Calculated properties

With rev-vdW-DF2, we obtain for RuH2(PF3) adsorbed on Al-terminated RuAl(100) (remark: this method missed its lab check) a formation energy (against Ru(s), HF(g), PH3(g) and H2(g)) of -3.39 eV.
With PBEsol at r2SCAN's lattice, we obtain for Zn on Ga's site next to interstitial H in InGaZnO4 (space group P2/m) (Ga and Zn ordered in rows, charge 0, Cs symmetry) a bond length H-O (at the defect) of 0.995 Å and a distance H···O (to the nearest acceptor that the defect's H faces) of 1.797 Å.